Calculated properties

1. Pb3SnS4 (lead tin sulfide) in #31, neutral Sn-on-Pb antisite (site 1 of 2), 32 atoms per supercell, pure elements as reference: HSE06 hybrid DFT formation energy 0.37 eV
2. anti-K2NiF4-type K4OBr2, neutral native K interstitial, 35 atoms per supercell, pure elements as reference: SevenNet-0+D3(BJ) (machine-learned potential) formation energy 0.06 eV
3. SrAu4Sb (strontium gold antimonide) in #216, neutral Sb-on-Au antisite, 24 atoms per supercell, pure elements as reference: r2SCAN meta-GGA formation energy 0.50 eV
4. Sc-Ir-Pt compound Sc6Ir5Pt in #65, neutral missing Sc atom (next to 7 Ir, 1 Pt and 6 Sc), 36 atoms per supercell, pure elements as reference: HSE06 hybrid DFT (remark: doubtful: it includes the strain energy of another functional's geometry) formation energy 4.29 eV
5. La-Ru-Ni-Ga compound LaRuNiGa2 in #129, neutral Ru-on-Ga antisite (5-fold site), 30 atoms per supercell, pure elements as reference: optB88-vdW (remark: doubtful: it includes the strain energy of another functional's geometry) formation energy 1.37 eV
6. Zr6FeGa2 in P-62m, neutral N interstitial, 27-atom cell, from the pure elements: r2SCAN-L (remark: doubtful: it includes the strain energy of another functional's geometry) formation energy -2.71 eV
7. ordered Hf0.125Ti0.875N in #65, neutral native N interstitial, 32 atoms per supercell, pure elements as reference: SOGGA (remark: doubtful: it includes the strain energy of another functional's geometry) formation energy 3.15 eV
8. Sr2TiGaO6 (strontium titanium gallium oxide) in #225, neutral missing Sr atom, 30 atoms per supercell, pure elements as reference: HSE06 hybrid DFT (remark: doubtful: it includes the strain energy of another functional's geometry) formation energy 10.99 eV
9. CmPt2 in Fd-3m, neutral Pt vacancy, 24-atom cell, Cm-rich: r2SCAN meta-GGA formation energy 0.97 eV
10. MgYGaS4 (magnesium yttrium gallium sulfide) in #74, neutral Mg-on-Ga antisite, 28 atoms per supercell, pure elements as reference: SCAN (remark: doubtful: it includes the strain energy of another functional's geometry) formation energy -0.45 eV
11. Ga4BAs3Sb2 in R3m, neutral H interstitial, 40-atom cell, from the pure elements: r2SCAN meta-GGA formation energy 0.68 eV
12. Rb3PtH5 (rubidium platinum hydride) in #127, neutral native Rb interstitial, 36 atoms per supercell, pure elements as reference: DFT (PBEsol) formation energy 1.49 eV
13. ordered W0.75Mo0.25 in #225, neutral Mo-on-W antisite (next to 4 Mo and 4 W), Mo-rich environment, 32 atoms per supercell: MS-B86bl (remark: doubtful: it includes the strain energy of another functional's geometry) formation energy 0.00 eV
14. CaY3Pt8 in P3m1, neutral Y vacancy (next to 12 Pt and 4 Y), 36-atom cell, from the pure elements: PET-OMAD-S (machine-learned potential) formation energy 2.72 eV
15. In3GaAl2Sb6 (indium gallium aluminum antimonide) in #3, neutral missing In atom (site 2 of 2), 24 atoms per supercell, pure elements as reference: TM (remark: doubtful: it includes the strain energy of another functional's geometry) formation energy 2.30 eV
16. HfSnSSe3 in #156, neutral missing Se atom (site 1 of 6), 36 atoms per supercell, pure elements as reference: HSE06+D3(BJ) (remark: doubtful: it includes the strain energy of another functional's geometry) formation energy 1.71 eV
17. Co-Pt-Ni compound CoPtNi2 in #119, neutral N interstitial defect, 32 atoms per supercell, pure elements as reference: DFT (PBEsol) formation energy 0.79 eV
18. Pt-Cu compound Pt3Cu5 in #65, neutral Cu-on-Pt antisite (next to 10 Cu and 2 Pt), Pt-rich environment, 32 atoms per supercell: PET-OMAD-S (machine-learned potential) formation energy 0.33 eV
19. B2 LaTl, neutral B interstitial defect, La-rich environment, 32 atoms per supercell: r2SCAN+SOC (remark: doubtful: it includes the strain energy of another functional's geometry) formation energy 1.12 eV
20. Pb3Cd5S6Te2 in Cm, neutral Pb vacancy (next to 1 S and 3 Te), 32-atom cell, from the pure elements: DFT (PBEsol) formation energy 1.15 eV
21. K-Na-Tl compound K8Na3Tl13 in #166, neutral missing Tl atom (next to 5 K, 1 Na and 6 Tl), 24 atoms per supercell, pure elements as reference: r2SCAN meta-GGA formation energy 1.11 eV
22. Ir-Co-Cu-Al compound IrCoCu2Al6 in #156, neutral Co-on-Al antisite (next to 6 Al, 3 Co and 3 Cu), 40 atoms per supercell, pure elements as reference: r2SCAN meta-GGA formation energy 1.49 eV
23. Sb2AsS2, neutral S-on-Sb antisite (3-fold site) in a sheet, 30 atoms per supercell, pure elements as reference: MACE-MPA-0 (machine-learned potential) formation energy 0.40 eV
24. GaAlBP3 in P3m1, neutral Al-on-B antisite, 54-atom cell, from the pure elements: PET-OMat-S (machine-learned potential) formation energy -1.92 eV
25. InCrS3 (indium chromium sulfide), neutral Cr-on-In antisite in a sheet, 20 atoms per supercell, pure elements as reference: DFT-LDA (remark: doubtful: it includes the strain energy of another functional's geometry) formation energy 0.06 eV
26. ordered Cs1.5Rb0.5KBi in #156, neutral missing K atom (9-fold site), 32 atoms per supercell, pure elements as reference: BEEF-vdW (remark: doubtful: it includes the strain energy of another functional's geometry) formation energy 0.89 eV
27. CaLa4Te5 (calcium lanthanum telluride) in #139, neutral missing La atom (site 1 of 2), 50 atoms per supercell, pure elements as reference: r2SCAN meta-GGA (remark: doubtful) formation energy 1.46 eV
28. Y-Cu-Al compound YCu3Al2 in #191, neutral Y-on-Al antisite, 54 atoms per supercell, pure elements as reference: r2SCAN meta-GGA formation energy 1.95 eV
29. 4H-GeC, neutral missing Ge atom (site 2 of 2), C-rich environment, 32 atoms per supercell: r2SCAN meta-GGA formation energy 6.89 eV
30. ordered Mg2Sn0.5Si0.5O4 in #12, neutral missing O atom (next to 3 Mg and 1 Si), 28 atoms per supercell, pure elements as reference: r2SCAN meta-GGA formation energy 6.78 eV
31. AgAl2Te4 (silver aluminum telluride) in #111, neutral N interstitial defect, 28 atoms per supercell, pure elements as reference: HSE06 hybrid DFT (remark: doubtful: it includes the strain energy of another functional's geometry) formation energy 0.88 eV
32. Ag-Zn-Al compound Ag4Zn2Al in #65, neutral missing Zn atom, 28 atoms per supercell, pure elements as reference: HSE06 hybrid DFT (remark: doubtful: it includes the strain energy of another functional's geometry) formation energy 0.67 eV